{"compound": "Co2PtAl", "space_group": "Pmmm", "method": "DFT-PBE", "magnetization M [μB/atom]": 0.6}
{"compound": "pyrochlore silver tantalate", "space_group": "Fd3̄m", "system": "-2.4% biaxial strain in the (110) plane", "method": "DFT-r2SCAN", "mean biaxial stress (tension positive) [GPa]": -6.352}
{"compound": "Ca₂CuO₂Cl₂ (CCOC)", "space_group": "I4/mmm", "method": "rev-vdW-DF2", "mean density of states in a window of roughly ±0.2 eV centred on EF [states/eV per atom]": 0.124}
{"compound": "Ge2As2Te5", "space_group": "P-3m1", "method": "DFT-PBE", "electron effective mass m* [m0]": 0.08}